Rb₂Pb₂AsBi in P3m1 by PBEsol → Voigt–Reuss–Hill shear modulus 11.10 GPa, isotropic Young's modulus in the Voigt–Reuss–Hill (VRH) scheme 28.18 GPa, C11 37.01 GPa, C12 14.80 GPa, C13 13.32 GPa, C33 27.93 GPa
Co₂HfSi₂ in I4/mmm by PBEsol → electronic DOS in a window of about ±0.4 eV centered on the Fermi energy 0.552 states/eV per atom
TlAlPAs in Pmm2 by MS2 (remark: doubtful: it includes the strain energy of another functional's geometry) → E_f -0.20 eV/atom
TiRu₂ in Cmmm by PBEsol → volume per atom 14.0 Å³/atom